{"compound": "Ge substituting for Rh at the Σ3 (112)[1-10] symmetric tilt grain boundary in CsCl-type RhAl", "system": "one solute atom per 0.87 nm²", "method": "DFT-PBEsol", "remark": "not checked against measurements", "minimum segregation energy over all sites, relative to a substitutional site in bulk RhAl (negative if bound) [eV]": -1.21}